We ran r²SCAN on LaMg11 (#141) and found that its ρλ figure of merit along the worst transport axis is 29.8 ×10⁻¹⁶ Ω m².
When Sb(TeO3)Cl (Pnma) is calculated with r²SCAN+rVV10, the me* along b is 0.66 m0, the me* along c is 1.7 m0 and the electron effective mass along a is 1.9 m0.
When Nb2PtGa3 (#194) is calculated with r²SCAN, the shortest Ga–Ga bond length is 2.48 Å, the Pt–Ga nearest-neighbor distance is 2.54 Å and the shortest Nb–Nb bond length is 2.82 Å.
We ran r²SCAN shifted to the HSE06 gap on La3AcO4Cl4 (Pmm2) and found that its refractive index n along [100] at λ = 589 nm is 1.99, its n (E ∥ b, λ = 589 nm) is 1.99 and its refractive index along the c axis at 589 nm is 1.96.
When CaMnAgP (#129) is calculated with r²SCAN, the magnitude of e²qQ/h at the Mn site is 11.1 MHz, the max. NQR freq. (Mn) is 3.34 MHz, the electric field gradient Vzz at Ag is 14.0 ×10²¹ V/m², the silver electric field gradient (EFG) asymmetry parameter is 0.00, the electric field gradient Vzz at P is -0.35 ×10²¹ V/m² and the phosphorus electric field gradient (EFG) asymmetry parameter is 0.00.
When La5Zn2Al (#140) is calculated with r²SCAN, the ρλ figure of merit along the worst transport axis is 25.5 ×10⁻¹⁶ Ω m² and the transport spin polarization is 3 %.
When YBi7Ti6O24 (#1) is calculated with r²SCAN, the bandgap pressure coefficient αP is 0.7 meV/GPa, the theoretical slope of Eg versus the natural logarithm of volume is -0.06 eV, the theoretical derivative of the smallest direct gap with respect to ln V is -1.61 eV and the incompressibility K is 86.0 GPa.
When C16H14N4O5 (P-1) is calculated with r²SCAN+rVV10, the H–O nearest-neighbor distance is 0.99 Å, the H–N nearest-neighbor distance is 1.02 Å, the C–H nearest-neighbor distance is 1.08 Å, the C–O nearest-neighbor distance is 1.22 Å, the C–N nearest-neighbor distance is 1.32 Å and the shortest C–C bond length is 1.38 Å.
We ran HSE on BaAgScSe3 (#63) and found that its theoretical band gap Eg is 1.7 eV.
We ran r²SCAN on CuIrS2 (#166) and found that its B/G ratio is 3.70, its speed of longitudinal sound waves is 4.82 km/s, its transverse speed of sound is 2.15 km/s, its average elastic wave velocity vm is 2.42 km/s, its Debye temp. is 273 K and its minimum phonon thermal conductivity is 0.73 W/mK.
We ran r²SCAN on CmZnAsO (P4/nmm) and found that its formation energy relative to the convex hull is 0.0 meV atom⁻¹, its cohesive energy (E_coh) is 4.67 eV/atom, its crystal density is 9.36 g/cm^3, its total magnetic moment is 0.00 μB per formula unit and its formation energy per atom including spin-orbit coupling is -1.908 eV/atom.
When TlBa7(BO3)6 (#148) is calculated with HSE, the theoretical band gap in one spin channel is 4.13 eV.